Simulation summary

Within r²SCAN, TiZrSnSe6 (space group R3, #146) (remark: doubtful: it includes the strain energy of another functional's geometry) is found to have a ΔE_f of -1.04 eV per atom.
Within HSE06, BaMgBiBr (space group R-3m, #166) is found to have a ΔE_f of -1.39 eV per atom.
Within r²SCAN+SOC, Ag4SnSb (space group P4/mmm) is found to have a ΔE_f of 0.11 eV per atom.
Au2Al2Se3Te (space group C2) (at 4 GPa) was studied in PBEsol (remark: without LO-TO splitting), where its highest optical phonon frequency at Γ equals 378 1/cm.
Within rev-vdW-DF2, TiSnS2Se2 (space group P-3m1, #164) is found to have a calculated band gap of 0.00 eV.
Within MACE-MPA-0 (machine-learned potential), PtNiGa (space group P63/mmc, #194) is found to have a bulk modulus B_0 of 187 GPa.
Na2SnSTe2 (space group P3m1, #156) was studied in PBEsol, where its C11 equals 38.87 GPa, its C12 equals 33.95 GPa, its C13 equals 20.23 GPa, its C33 equals 51.28 GPa and its C44 equals 17.81 GPa.
Cs2AuAlH6 (space group Cm, #8) was studied in HSE06, where its atomic volume equals 22.1 Å3/atom.